Calculated properties

Q: What does PBEsol give for HfNi2Si2 [I4/mmm] (+2% uniaxial strain along [001])?
A: The ab-plane electron-phonon resistivity at room temperature is 15.50 micro-ohm cm, the phonon resistivity ρ_ph parallel to c at room temperature is 8.405 micro-ohm cm, the λ_ep is 0.274 and the electron mean free path λ (300 K) is 8.891 nm.